{"formula": "GeTiV", "sg": "No. 139", "case": "+6.75% [100]/[001] shear strain", "xc": "WC", "DOS near EF (about ±0.2 eV) [states/eV per atom]": 0.610}